Calculated properties

crystal, space group, system, theory, remark, density of states within about 0.2 eV of the Fermi level [states/eV per atom]
PdNiP, -, "thin (100)-oriented layer, about 14 Å thick (on the ordered crystal's own axes), with Pt for the outermost Ni", r2SCAN, -, 0.394
MgYAuCu, -, "thin (110)-oriented layer, about 7 Å thick, with Pd for the outermost Au", r2SCAN, doubtful, 0.649
PdTeSe, P21/m, "(010) surface, 11.7 Å film", HSE12s, -, 0.345
ScHf2Zr4 (11-20) surface, R-3m, 6.4 Å film, HSE06, -, 0.621